Calculated properties

* Ba4FeRuO8 in Cmmm: r2SCAN+U and HSE06 electronic permittivity 4.96, ionic permittivity 23.6, refractive index 2.23, birefringence 0.098, reflectance below the gap 0.145, electronic polarisability 29.4 Å³ per formula unit
* La4Cu4O4SeS3 in P4mm: hybrid DFT (HSE06) electronic permittivity 6.11, refractive index 2.47, birefringence 0.176, reflectance below the gap 0.180, electronic polarisability 41.5 Å³ per formula unit
* Sr3ZnTa2O9 in P-3m1, electrons: r2SCAN + SOC Seebeck coefficient at 300 K (doping 1e+18 per cm³) -474 μV/K, Seebeck coefficient at 300 K (doping 1e+19 per cm³) -280 μV/K, Seebeck coefficient at 300 K (doping 1e+20 per cm³) -117 μV/K, Seebeck coefficient at 300 K (doping 1e+21 per cm³) -62 μV/K
* InGa₂N₃ in Cc, monoclinic, at 300 K: DFT (r2SCAN) median free path (heat carriers) 290 nm, median speed (heat carriers) 3.6 km/s, median lifetime (heat carriers) 70 ps